Simulation summary

[DFT-r2SCAN] MgZnHg2SeTe3 in Pm: energy per atom referenced to the Pmm2 atomic arrangement = -4.890 meV/atom